tetragonal ordered Ba0.5Sr0.5HfO3(100) (I-42m), slab thickness = 11.7 Å by vdW-DF-C09 → ionization energy 5.6 eV